First-principles data

formula  symmetry  functional  remark  phonon cutoff frequency ν_max, excluding LO–TO splitting [cm⁻¹]  zero-point vibrational energy [eV atom⁻¹]  lattice vibrational entropy at T = 298 K per mol of formula units [J/(mol K)]
diamond cubic Si  Fd-3m  rev-vdW-DF2  -  502  0.060  19.7
Ti₃O  #163  rev-vdW-DF2  -  487  0.054  84.1
Zr₂Si  #140  rev-vdW-DF2  -  336  0.039  83.2
BN  #187  rev-vdW-DF2  -  1456  0.153  14.8
ZrBr₂  #148  rev-vdW-DF2  has imaginary modes; open d shells are described poorly without a U  237  0.023  124.7
MoOCl₃  #14  rev-vdW-DF2  has imaginary modes; open d shells are described poorly without a U  1010  0.044  162.1
tetragonal ZrAl₃  -  rev-vdW-DF2  -  362  0.043  99.9
alpha-WB  -  rev-vdW-DF2  -  656  0.066  41.1
V₈N  #136  rev-vdW-DF2  -  716  0.050  207.6
arsenopyrite-type RhP₂  -  rev-vdW-DF2  -  476  0.055  61.0
Hf₅Si₃  #193  rev-vdW-DF2  -  371  0.035  256.3
monoclinic HfO₂  -  rev-vdW-DF2  -  794  0.066  58.9
Ta₃B₄  #71  rev-vdW-DF2  -  756  0.075  122.0
D022 VAl3  I4/mmm  rev-vdW-DF2  -  421  0.050  85.4
TaCl₅  #12  rev-vdW-DF2  has imaginary modes  401  0.033  220.2
tetragonal WSi₂  #139  rev-vdW-DF2  -  447  0.050  67.0
Ti₃O₅  #12  rev-vdW-DF2  -  676  0.068  134.3
ZrCl  #166  rev-vdW-DF2  its phonons are doubtful  317  0.035  61.3
Ta5B6  Cmmm  rev-vdW-DF2  -  772  0.073  198.5
Nb₅B₆  #65  rev-vdW-DF2  -  746  0.076  165.3
Sc₅Cl₈  #12  rev-vdW-DF2  has imaginary modes; open d shells are described poorly without a U  360  0.034  421.2
ZrI3  P63/mcm  rev-vdW-DF2  has imaginary modes  197  0.018  195.6
beta-Ta₂H  -  rev-vdW-DF2  -  1426  0.095  75.9
WCl₅  #12  rev-vdW-DF2  open d shells are described poorly without a U  391  0.033  216.4